Compound & Symmetry & Method & Result \\
\hline
Au$_2$SiS$_3$ & Pnnm & r2SCAN+SOC & band gap E$_g$ including spin-orbit coupling (r2SCAN) 1.38 eV \\
Ni$_2$LuO$_4$ & Fd-3m & r2SCAN+U & optical absorption per unit volume of a small spherical particle in water between 400 and 700 nm 16 μm²/μm³; optical absorption per unit volume of a small spherical particle in water between 700 and 1350 nm 13 μm²/μm³ \\